adsorbate-free W(110), adsorbed product of the step TiCl2* → TiCl* + Cl* (earlier: TiCl4 dissociates at its bond to Cl, then the fragment gives Cl to the face), areal coverage of 0.88 per square nanometer / r²SCAN on r²SCAN+rVV10 geometries (remark: the product may have lower forms) / adsorbate-modified work function: 4.08 eV